{"compound": "bare (110) face of tungsten", "system": "reaction CH3O3S* → CH3O2S* + O* at a full inhibitor layer of methanesulfonic acid (bound by MeSO3H → CH3SO3* + ½ H2; 6.1 per nm²), 1.48 nm² of surface per supercell", "method": "transition-state theory on optB88-vdW//r2SCAN+rVV10", "remark": "r2SCAN+rVV10 missed its lab check on layers' densities and losses; the products may lie far above their lowest places", "log10 k_r (reverse reaction, k_r in s⁻¹) at 250 °C": -6.4}
{"compound": "pristine TiN(100)", "system": "reaction RuO4 → RuO2* + O* + O* (in which further bonds part too), 1.16 nm² supercell, gas pressure 10 Pa", "method": "transition-state theory on r2SCAN+rVV10", "remark": "this method missed its lab check on sticking probabilities; a higher saddle may lie on the way; a structure isn't fully relaxed; other bonds change too", "log10 k_r (reverse reaction, k_r in s⁻¹) at 250 °C": 4.0}